First-principles data

a BaTiO3–BaZrO3 perovskite superlattice with (001) orientation (alternating 2 and 2 cation planes, zero stress) was studied in LDA (remark: not checked against measurements), where its energy with respect to 0.5 BaTiO3 + 0.5 BaZrO3 in their perovskite phases equals 47.9 meV per formula unit.